First-principles data

## (101) Sr2Ag surface [#140], 15.8 Å thick
r2SCAN results
average nearest-neighbour interatomic distance: 3.205 Å
film thickness measured between the outermost atomic centers: 14.19 Å
shortest interatomic distance: 2.975 Å